Simulation summary

[DFT-LDA] monoclinic ScInGaAlN4 (space group Pm): cell volume per atom = 12.6 Å³/atom
[rVV10] MoReS3Se (space group Cm): cell volume per atom = 19.1 Å³/atom
[r²SCAN+D3(BJ)] Zr2Sn3S5Se5 (space group Cm): cell volume per atom = 24.8 Å³/atom
[MACE-MPA-0 (machine-learned potential)] tetragonal ZrPdAg (space group I4mm): cell volume per atom = 18.5 Å³/atom
[DFT-LDA] orthorhombic Fe2Ni3Al3 (space group Amm2) (remark: doubtful): cell volume per atom = 11.0 Å³/atom
[r²SCAN] NbV2Ga2 (space group C2/m): cell volume per atom = 14.9 Å³/atom
[GGA-PBEsol] Ag2Rh2Pt5 (space group Imm2): cell volume per atom = 15.0 Å³/atom
[MACE-MPA-0 (machine-learned potential)] tetragonal Rh4Cu (space group I4/m): cell volume per atom = 13.7 Å³/atom
[GGA-PBEsol] monoclinic Mn7FeB8 (space group Cm): cell volume per atom = 8.1 Å³/atom
[r²SCAN] orthorhombic In6Ga4As3P3Sb4 (space group C222): cell volume per atom = 27.7 Å³/atom
[EAM (force field)] hexagonal Co3Ag (space group P-6m2): cell volume per atom = 12.8 Å³/atom
[r²SCAN] Hf5ZrFeAs2 (space group Amm2): cell volume per atom = 18.7 Å³/atom